Simulation summary

HSE06+D3(BJ) gives an S vacancy with added 2 F near the interface of amorphous Al2O3 on monolayer MoS2 (1.5 Å into the monolayer MoS2 from interface 1) (remark: one site in one model; its depth differs with its charge) a net spin polarization N↑ − N↓ in charge state 0 of 0.00 μB.